| Crystal | Symmetry | Functional | Resistivity × MFP, worst axis [×10⁻¹⁶ Ω m²] |
|---|---|---|---|
| Sc4TiN4 | #87 | DFT (r2SCAN) | 28.3 |
| Sc5Sb4Te | #87 | r²SCAN+rVV10 | 31.6 |
| LaPd6Sn4 | #187 | DFT (r2SCAN) | 22.6 |
| ZrHg2In | #123 | DFT (r2SCAN) | 20.6 |